According to HSEsol, ordered Si0.5Ge2.5N4 in #6 has a calculated lowest direct band-gap energy E_dir of 3.676 eV. At the HSE06@PBE level, CdSnMgO3 in Pmm2 shows a calculated lowest direct band-gap energy E_dir of 1.541 eV. At the PBEsol level, Y3Sc4InN8 in #6 shows a calculated lowest direct band-gap energy E_dir of 0.439 eV. According to WC, wurtzite AlP has a calculated lowest direct band-gap energy E_dir of 2.338 eV. Experimentally, AlP (zincblende, F-43m) has a smallest direct gap of 3.62 eV (298 K). At the B3LYP level, rutile (TiO2) shows a calculated lowest direct band-gap energy E_dir of 3.658 eV. In experiments on it, the smallest direct gap is 3.2 eV (rutile). According to HSEsol, ZrGeSi4N8 in Pm has a calculated lowest direct band-gap energy E_dir of 3.919 eV. At the HSE06@PBE level, Na2TaNbO6 in Cm shows a calculated lowest direct band-gap energy E_dir of 4.312 eV. According to GLLB-SC, Cd2ZnCl6 in #12 (+0.8% (010) biaxial strain) has a calculated lowest direct band-gap energy E_dir of 6.170 eV. At the PBE+D4 level, InAl2As3 in P3m1 shows a calculated lowest direct band-gap energy E_dir of 0.820 eV. According to GLLB-SC, ordered Hf0.25Zr0.75O2 in #115 has a calculated lowest direct band-gap energy E_dir of 7.313 eV. At the HSE06 level, ordered Hf0.5Ti0.5O2 in #119 (+2% [001] uniaxial strain, lateral dimensions fixed) shows a calculated lowest direct band-gap energy E_dir of 3.974 eV. At the LDA level, ScPbPBr2 in #187 shows a calculated lowest direct band-gap energy E_dir of 0.967 eV.